{"formula": "La2IrBr", "sg": "R-3m", "xc": "r2SCAN+rVV10", "unscreened Drude plasma energy [eV]": 2.43, "minimum unscreened ħω_p over polarizations [eV]": 1.09, "energy of the lowest plasmon mode [eV]": 5.45, "solar-weighted absorptance of an optically thick sample [%]": 60, "T_vis of a 10 nm film [%]": 61, "bandwidth of hyperbolic dispersion [eV]": 0.00}
{"formula": "MgZrIr2", "sg": "Fm-3m", "xc": "r2SCAN", "unscreened Drude plasma energy [eV]": 2.12, "energy of the lowest plasmon mode [eV]": 12.95, "plasmonic quality factor −ε1/ε2 at 633 nm": 0.65, "solar-weighted absorptance of an optically thick sample [%]": 40, "T_vis of a 10 nm film [%]": 37, "average interband ε₂ between 800 and 2500 nm": 63}
{"formula": "ZnAl2", "sg": "P-3m1", "xc": "r2SCAN", "unscreened Drude plasma energy [eV]": 11.25, "minimum unscreened ħω_p over polarizations [eV]": 11.02, "energy of the lowest plasmon mode [eV]": 15.14, "plasmonic quality factor −ε1/ε2 at 633 nm": 1.6, "solar-weighted absorptance of an optically thick sample [%]": 12, "T_vis of a 10 nm film [%]": 8}
{"formula": "Mg6PtCu2", "sg": "Immm", "xc": "r2SCAN", "unscreened Drude plasma energy [eV]": 4.90, "minimum unscreened ħω_p over polarizations [eV]": 4.57, "energy of the lowest plasmon mode [eV]": 10.91, "plasmonic quality factor −ε1/ε2 at 633 nm": 1.5, "solar-weighted absorptance of an optically thick sample [%]": 21, "T_vis of a 10 nm film [%]": 28}
{"formula": "Y2AgZn4Al3", "sg": "P-4m2", "xc": "r2SCAN", "unscreened Drude plasma energy [eV]": 5.16, "minimum unscreened ħω_p over polarizations [eV]": 5.01, "energy of the lowest plasmon mode [eV]": 13.23, "plasmonic quality factor −ε1/ε2 at 633 nm": 0.04, "solar-weighted absorptance of an optically thick sample [%]": 39, "T_vis of a 10 nm film [%]": 26}
{"formula": "Rb", "sg": "Fddd", "xc": "r2SCAN", "unscreened Drude plasma energy [eV]": 3.67, "energy of the lowest plasmon mode [eV]": 3.25, "optical transparency window width ΔE above the plasmon [eV]": 13.46, "plasmonic quality factor −ε1/ε2 at 633 nm": 6.0, "solar-weighted absorptance of an optically thick sample [%]": 16, "T_vis of a 10 nm film [%]": 95, "observed": "Rb (Im-3m): plasma energy 3.65 eV (from optical plasma edge, core polarisation neglected)"}
{"formula": "PdGaSb", "sg": "P42/mmc", "xc": "r2SCAN", "unscreened Drude plasma energy [eV]": 6.08, "minimum unscreened ħω_p over polarizations [eV]": 5.47, "energy of the lowest plasmon mode [eV]": 14.32, "plasmonic quality factor −ε1/ε2 at 633 nm": 0.54, "solar-weighted absorptance of an optically thick sample [%]": 33, "T_vis of a 10 nm film [%]": 23}
{"formula": "La2AuZn4Si3", "sg": "P-4m2", "xc": "r2SCAN", "unscreened Drude plasma energy [eV]": 3.31, "minimum unscreened ħω_p over polarizations [eV]": 1.38, "energy of the lowest plasmon mode [eV]": 13.84, "solar-weighted absorptance of an optically thick sample [%]": 43, "T_vis of a 10 nm film [%]": 18, "bandwidth of hyperbolic dispersion [eV]": 0.00}